Simulation summary

According to GGA-PBEsol, a (11-20) film of Au2InSn (about 8 Å thick (on the ordered crystal's own axes), with Ag for the outermost In) has a mean nearest-neighbor separation of 2.742 Å, a thickness between the outermost atoms of 5.660 Å and a nearest-neighbour separation between a substitutional atom and the host film of 2.785 Å. At the GGA-PBEsol level, the half-Heusler YbPdBi (110) surface (7.0 Å film) shows a specific surface energy of 0.98 J/m^2.